Computed values

* RbMgSbI₆ in P312, No. 149, at a pressure of 6 GPa: DFT-PBEsol calculated band gap 2.0 eV
* graphite (carbon) in P6₃/mmc, No. 194, +3.6% shear, axes [112̄0] and [0001]: DFT-HSE06 calculated band gap 0.0 eV; vs measured: unstrained C (graphite, P63/mmc): band gap = 0.0 eV (0 K)
* YScInN₃ in Imm2, No. 44: PBE0 calculated band gap 3.0 eV
* PtPdZn in I4mm, No. 107: SCAN calculated band gap 0.0 eV
* Al₂Se₂Te in I4₁md, No. 109: mBJ calculated band gap 3.1 eV
* weberite-type La₃TaO₇, -1% [010] uniaxial strain: DFT-HSE06 calculated band gap 5.0 eV; vs measured: unstrained La3TaO7 (orthorhombic weberite, Cmcm): band gap = 4.6 eV
* ordered InP₀.₂₅As₀.₇₅ in Pm, No. 6: DFT-r2SCAN calculated band gap 0.3 eV
* SmNi₂P₂ in Fmmm, No. 69, +2% biaxial strain parallel to (001): HSE03 calculated band gap 0.0 eV
* TiMoS₃Se in P3m1, No. 156: HSE06+D3(BJ) calculated band gap 0.0 eV
* In2Al2AsSb3 in P-4m2: DD-PBE0 calculated band gap 0.7 eV
* PdFe₈ in I4/mmm, No. 139: optB88-vdW calculated band gap 0.0 eV
* RbAg₃Se₂ in P3̄m1, No. 164, keeping the CsAg₃Se₂ lattice: DFT-PBEsol calculated band gap 1.7 eV
* Co₃Al₂Ge₂ in Immm, No. 71, keeping the Co₃Ga₂Ge₂ lattice: DFT-r2SCAN calculated band gap 0.0 eV
* GaSeCl in P2₁/m, No. 11, keeping the GaSCl lattice: r²SCAN+D3(BJ)-ATM+SOC calculated band gap 2.6 eV
* ZrNb₃O₆ in R3̄, No. 148: DFT-PBEsol calculated band gap 0.9 eV
* Y₂VPO₈ in I4̄m2, No. 119: DFT-PBEsol calculated band gap 3.1 eV